non-crystalline SiO$_2$ of normal mass density from a bond-switching simulation, reaction Si-O + HCl → Si-Cl + H-O of one molecule with one Si-O bond, at one 1.64 Å bond picked for a low transition state, with the attacked Si bonded to 4 O, and the leaving O to 2 Si at an angle of 113° to the bond, at the transition state by r²SCAN+rVV10 (remark: the glass is a bond-switching model) -> distance between the attacked Si and the leaving O 1.79 Å, Si–Cl distance (attacked atom to the molecule's Cl) 2.52 Å, interatomic distance between the reacting molecule's Cl and the migrating H 1.77 Å, d(O_leaving–H_transferred) 1.06 Å